Computed values

Cr3S4 (space group C2/m), (001) surface, 10.4 Å film by GGA-PBE (remark: not the ground state; doubtful: it includes the strain energy of another functional's geometry) → specific surface energy 1.30 J m⁻²